Simulation summary

## Ba2ZrS4 [I4/mmm]
HSE06, on the structure from r2SCAN+rVV10 results
electronic permittivity in HSE06: 6.02